Simulation summary

| Crystal | Symmetry | Case | Functional | Result |
|---|---|---|---|---|
| AlN | No. 186 | Al primary knock-on atom (PKA), wurtzite structure, bonded to 4 N, 192-atom cell at 0 K, kicked along [-0.51 0.89 -0.38 -1], 42° from pointing at a bonded neighbour, on a line that passes 0.5 Å from the N atom 4.3 Å ahead, one trajectory after a recoil of 51.4 eV | r²SCAN molecular dynamics | time of maximum potential energy 69.0 fs; distance of the primary knock-on atom (PKA) from its initial position when the potential energy is highest 4.86 Å; d_min(Al–Al) reached in the cell 1.66 Å; Al–N distance of closest approach in the simulation cell 1.41 Å; d_min(N–N) reached in the cell 2.38 Å |
| Si | No. 227 | Si primary knock-on atom (PKA), bonded to 4 Si, 144-atom cell at 0 K, kicked about 3° off [311], 32° from pointing at a bonded neighbour, on a line that passes 1.2 Å from the Si atom 2.0 Å ahead, one trajectory after a recoil of 11.9 eV | r²SCAN molecular dynamics | time of maximum potential energy 79.2 fs; distance of the primary knock-on atom (PKA) from its initial position when the potential energy is highest 2.59 Å; d_min(Si–Si) reached in the cell 1.79 Å |
| Ge | No. 227 | Ge primary knock-on atom (PKA), bonded to 4 Ge, 144-atom cell at 0 K, kicked along [-0.04 -0.73 1], 35° from pointing at a bonded neighbour, on a line that passes 0.6 Å from the Ge atom 4.0 Å ahead, one trajectory after a recoil of 51.4 eV | r²SCAN molecular dynamics | time of maximum potential energy 195.7 fs; distance of the primary knock-on atom (PKA) from its initial position when the potential energy is highest 5.54 Å; d_min(Ge–Ge) reached in the cell 1.64 Å |
| Si3N4 | - | N primary knock-on atom (PKA), β-Si3N4 structure, off the threefold axes, bonded to 3 Si, 182-atom cell at 0 K, kicked about 3° off [10-10], 74° from pointing at a bonded neighbour, on a line that passes 0.2 Å from the N atom 4.2 Å ahead, one trajectory after a recoil of 20.6 eV | r²SCAN molecular dynamics | time of maximum potential energy 27.3 fs; distance of the primary knock-on atom (PKA) from its initial position when the potential energy is highest 2.72 Å; d_min(N–N) reached in the cell 1.39 Å; N–Si distance of closest approach in the simulation cell 1.52 Å; d_min(Si–Si) reached in the cell 2.61 Å |
| Al2O3 | - | recoiling Al atom, corundum structure, bonded to 6 O, 190-atom cell at 0 K, kicked along [0.05 0.95 -1 -0.04], 38° from pointing at a bonded neighbour, on a line that passes 0.8 Å from the O atom 4.3 Å ahead, one trajectory after a recoil of 17.2 eV | r²SCAN molecular dynamics | time of maximum potential energy 49.7 fs; distance of the primary knock-on atom (PKA) from its initial position when the potential energy is highest 2.27 Å; d_min(Al–Al) reached in the cell 2.14 Å; Al–O distance of closest approach in the simulation cell 1.42 Å; d_min(O–O) reached in the cell 2.08 Å |
| HfO2 | - | O primary knock-on atom (PKA), monoclinic baddeleyite structure, axes a < b < c, β = 99°, bonded to 4 Hf, 192-atom cell at 0 K, kicked along [1 0.07 0.37], 61° from pointing at a bonded neighbour, on a line that passes 0.9 Å from the O atom 2.8 Å ahead, one trajectory after a recoil of 27.1 eV | r²SCAN molecular dynamics | time of maximum potential energy 19.2 fs; distance of the primary knock-on atom (PKA) from its initial position when the potential energy is highest 2.62 Å; d_min(Hf–Hf) reached in the cell 2.91 Å; Hf–O distance of closest approach in the simulation cell 1.48 Å; d_min(O–O) reached in the cell 1.22 Å |